First-principles data

Calculations on neutral V(Pt) (next to 8 Al and 2 Cu) in IrPt2CuAl8 in C222 (36-atom simulation cell, with respect to the elemental phases) with PET-OMat-S (machine-learned potential) yield a formation energy of 2.46 eV. Calculations on a Rb4KH5(11-20) slab in R-3m (film thickness 4.1 Å) with HSE06 yield an ionization potential (IP) of 3.96 eV. With r²SCAN+D3(BJ), we obtain for neutral V(Ga) in In2GaTe2Se in I4mm (30-atom simulation cell, with respect to the elemental phases) (remark: doubtful: it includes the strain energy of another functional's geometry) a formation energy of 0.00 eV. Calculations on neutral O(i) in In2Ga2S3Se in R3m (supercell of 32 atoms) with r²SCAN50 yield a calculated width of the largest electronic gap close to EF of 4.024 eV and a calculated electronic gap between occupied and empty levels of 4.024 eV.